Au3CuSn4 (P-3m1), neutral Au vacancy (site 4 of 4), 48-atom cell, from the pure elements
functional: PBEsol
ΔEf: 0.5 eV

La₈SiSb₅ (I-4, #82), neutral antisite Si on the Sb sublattice (Si_{Sb}) (site 1 of 2), 28-atom cell, from the pure elements
functional: PBEsol
ΔEf: 1.2 eV

ScAuIn₅ (P4/mmm, #123), neutral missing In atom (v_{In}) (12-fold site), 28-atom cell, from the pure elements
functional: HSE06
remark: doubtful: it includes the strain energy of another functional's geometry
ΔEf: 0.0 eV

TaNi₆Ga (P-6m2, #187), neutral missing Ni atom (v_{Ni}) (site 2 of 2), 24-atom cell, from the pure elements
functional: PBEsol
ΔEf: 1.7 eV

HfZrGe₂ (R-3m, #166), neutral missing Zr atom (v_{Zr}), 28-atom cell, from the pure elements
functional: PET-OMat-S (machine-learned potential)
ΔEf: 3.7 eV

BaHfS₃ (Cmcm, #63), neutral missing Ba atom (v_{Ba}), 30-atom cell, from the pure elements
functional: HSE06
remark: doubtful: it includes the strain energy of another functional's geometry
ΔEf: 7.2 eV

In₃Al₃P₂Sb₄ (P1, #1), neutral antisite Al on the In sublattice (Al_{In}) (next to 4 Sb), 24-atom cell, from the pure elements
functional: HSE06
remark: doubtful: it includes the strain energy of another functional's geometry
ΔEf: -0.4 eV

MnIn₂GeO₆ (R3, #146), neutral missing In atom (v_{In}) (site 2 of 2), 40-atom cell, from the pure elements
functional: r²SCAN+rVV10
remark: doubtful: it includes the strain energy of another functional's geometry
ΔEf: 4.2 eV

ZrTi₂GeO₈ (C222, #21), neutral antisite Ti on the Zr sublattice (Ti_{Zr}), 72-atom cell, from the pure elements
functional: LDA
remark: doubtful: it includes the strain energy of another functional's geometry
ΔEf: 1.0 eV

Pt3S2Se2Te2 (Cm), neutral S interstitial, 36-atom cell, from the pure elements
functional: PET-MAD-S 1.6 (machine-learned potential)
remark: doubtful: it includes the strain energy of another functional's geometry
ΔEf: 1.9 eV

Ta₂NbV₂N₅ (P3m1, #156), neutral antisite vanadium on the Ta sublattice (site 1 of 2), 40-atom cell, from the pure elements
functional: BEEF-vdW
remark: doubtful: it includes the strain energy of another functional's geometry
ΔEf: -0.2 eV

cubic Laves phase ScCo₂, neutral missing Sc atom (v_{Sc}), 24-atom cell, Sc-rich
functional: AM05
remark: doubtful: it includes the strain energy of another functional's geometry
ΔEf: 3.2 eV

YAu₅ (F-43m, #216), neutral missing Au atom (v_{Au}) (6-fold site), 24-atom cell, Y-rich
functional: LDA
remark: doubtful: it includes the strain energy of another functional's geometry
ΔEf: 0.3 eV

CaCu₂Al (P6₃/mmc, #194), neutral missing Cu atom (v_{Cu}), 32-atom cell, from the pure elements
functional: LDA
remark: doubtful: it includes the strain energy of another functional's geometry
ΔEf: 1.1 eV

CaSO₄ (I4₁/a, #88), neutral missing Ca atom (v_{Ca}), 24-atom cell, from the pure elements
functional: HSE06
remark: doubtful: it includes the strain energy of another functional's geometry
ΔEf: 12.1 eV

Co₃Pt₁₃ (Amm2, #38), neutral missing Pt atom (v_{Pt}) (site 2 of 7), 32-atom cell, Co-rich
functional: r²SCAN
ΔEf: 0.7 eV

Ga₆As₅Sb (Pm, #6), neutral Cu interstitial (Cuᵢ), 48-atom cell, from the pure elements
functional: SOGGA
remark: doubtful: it includes the strain energy of another functional's geometry
ΔEf: 1.4 eV

Ta3WS7Se (Cm), neutral S interstitial, 36-atom cell, from the pure elements
functional: rev-vdW-DF2
remark: doubtful: it includes the strain energy of another functional's geometry
ΔEf: 1.6 eV

Zr₃MoRu₂Si₃ (Cm, #8), neutral missing Si atom (v_{Si}) (next to 1 Mo, 2 Ru and 6 Zr), 27-atom cell, from the pure elements
functional: vdW-DF
remark: doubtful: it includes the strain energy of another functional's geometry
ΔEf: 3.2 eV

HgZnSeTe (P1, #1), neutral missing Zn atom (v_{Zn}) (next to 2 Se and 2 Te), 32-atom cell, from the pure elements
functional: HSE06
remark: doubtful: it includes the strain energy of another functional's geometry
ΔEf: 3.4 eV

ZrNi₆Ge₆ (P-31m, #162), neutral antisite Zr on the Ge sublattice (Zr_{Ge}) (site 1 of 3), 39-atom cell, from the pure elements
functional: BEEF-vdW
remark: doubtful: it includes the strain energy of another functional's geometry
ΔEf: 1.2 eV

Sc₄RuAg (P4/mmm, #123), neutral missing Ag atom (v_{Ag}), 24-atom cell, from the pure elements
functional: r²SCAN+SOC
ΔEf: 1.4 eV

HfSn₄S₉Se, neutral missing S atom (v_{S}) (site 9 of 9) in a sheet, 30-atom cell, from the pure elements
functional: HSE06
ΔEf: 1.8 eV

HfNiSi (R-3m), neutral Ni vacancy (7-fold site), 36-atom cell, from the pure elements
functional: PBEsol
ΔEf: 1.4 eV